Calculated properties

## Sc2BiSb in #166, spin-orbit: if heavy
the bands' velocities (r²SCAN, with PBEsol's spin-orbit correction) results
plasma energy ħω_p calculated with r2SCAN, including any SOC shift: 2.46 eV

## Sc2TlC in #166, spin-orbit: if heavy
the bands' velocities (r²SCAN, with PBEsol's spin-orbit correction) results
plasma energy ħω_p calculated with r2SCAN, including any SOC shift: 3.16 eV

## HfPd8 in I4/mmm
the bands' velocities (r²SCAN, with PBEsol's spin-orbit correction) results
plasma energy ħω_p calculated with r2SCAN, including any SOC shift: 4.89 eV

## Rh3AlBi2 in #193, spin-orbit: if heavy
the bands' velocities (r²SCAN, with PBEsol's spin-orbit correction) results
plasma energy ħω_p calculated with r2SCAN, including any SOC shift: 3.69 eV

## Sc3Sb2Te in #71
the bands' velocities (r²SCAN, with PBEsol's spin-orbit correction) results
plasma energy ħω_p calculated with r2SCAN, including any SOC shift: 3.67 eV

## TaMo3 in #225, spin-orbit: if heavy
the bands' velocities (r²SCAN, with PBEsol's spin-orbit correction) results
plasma energy ħω_p calculated with r2SCAN, including any SOC shift: 7.10 eV

## CsHf3Bi4Te in #191, spin-orbit: if heavy
the bands' velocities (r²SCAN, with PBEsol's spin-orbit correction) results
plasma energy ħω_p calculated with r2SCAN, including any SOC shift: 2.97 eV

## Y4NiAu3 in #25
the bands' velocities (r²SCAN, with PBEsol's spin-orbit correction) results
plasma energy ħω_p calculated with r2SCAN, including any SOC shift: 3.59 eV

## Ta3B2 in P4/mbm
the bands' velocities (r²SCAN, with PBEsol's spin-orbit correction) results
plasma energy ħω_p calculated with r2SCAN, including any SOC shift: 4.57 eV

## NiPt2Sn4 in #166, spin-orbit: if heavy
the bands' velocities (r²SCAN, with PBEsol's spin-orbit correction) results
plasma energy ħω_p calculated with r2SCAN, including any SOC shift: 5.87 eV

## RbZn2Sb2 in P-3m1
the bands' velocities (r²SCAN, with PBEsol's spin-orbit correction) results
plasma energy ħω_p calculated with r2SCAN, including any SOC shift: 3.03 eV

## ReTcB4 in #25
the bands' velocities (r²SCAN, with PBEsol's spin-orbit correction) results
plasma energy ħω_p calculated with r2SCAN, including any SOC shift: 5.62 eV

## La3Bi2Te in #71, spin-orbit: if heavy
the bands' velocities (r²SCAN, with PBEsol's spin-orbit correction) results
plasma energy ħω_p calculated with r2SCAN, including any SOC shift: 3.13 eV

## Ag2CuSbTe4 in #121
the bands' velocities (r²SCAN, with PBEsol's spin-orbit correction) results
plasma energy ħω_p calculated with r2SCAN, including any SOC shift: 1.52 eV

## ScHfB4 in P6/mmm, spin-orbit: if heavy
the bands' velocities (r²SCAN, with PBEsol's spin-orbit correction) results
plasma energy ħω_p calculated with r2SCAN, including any SOC shift: 4.41 eV

## Hf3C2N in #139, spin-orbit: if heavy
the bands' velocities (r²SCAN, with PBEsol's spin-orbit correction) results
plasma energy ħω_p calculated with r2SCAN, including any SOC shift: 5.70 eV